Within WC, SiTe<sub>2</sub> (space group I4/mcm) is found to have a mean atomic volume of 25 Å^3/atom.